DFT results

Ti2Pt2InSb in I-42d / MACE-MPA-0 (machine-learned potential) / formation energy from the elements -0.7 eV/atom
CaTlInPbCl₆ in R3 / HSE06 / calculated E_gap 4.5 eV
Zr₂IrRh₃ in R3̄m / HSE06 (remark: doubtful: it includes the strain energy of another functional's geometry) / formation energy from the elements -0.8 eV/atom
AsSe₂ in R3̄m / r²SCAN+D3(BJ) / calculated density 5.546 g/cc / mean distance to the closest neighbouring atom 2.601 Å / a 3.604 Å / c 37.19 Å / ⟨dNN⟩ (As site, 6-fold coordination) 2.601 Å
Nb₂NiBi in P2₁/m / PBEsol / bulk modulus B 147 GPa
K₂GeCl₆ in I4/m / r²SCAN / V/N 26 A^3/atom
Co₂PdPtNi₅ in P1 / r²SCAN / a 3.629 Å / b-axis length 5.673 Å / c 5.710 Å / calculated density 11.20 g/cc / mean distance to the closest neighbouring atom 2.472 Å
CrCo₅Cu₂ in I4/mmm / PBEsol (remark: doubtful) / elastic stiffness constant C13 168.9 GPa / elastic stiffness constant C33 257.1 GPa / elastic stiffness constant C44 155.0 GPa / highest spin moment of any atom 1.240 μB / Poisson's ratio (Voigt–Reuss–Hill average) 0.285
ScSeTe in P1̄ / r²SCAN / speed of sound (shear waves, polycrystal) 2.165 km s⁻¹ / Debye temperature from elastic constants 240.0 K
C13H16Ru in P212121, at 4 GPa / HLE17 / effective mass of electrons 4.87 m_0
Ag₃Pt₃NiSn in Amm2 / SevenNet-l3i5 (machine-learned potential) (remark: without LO-TO splitting) / highest Γ-point phonon frequency 185 cm⁻¹
BaSr₂MgTe₄ in Imma / r²SCAN / effective mass of electrons 0.26 m_0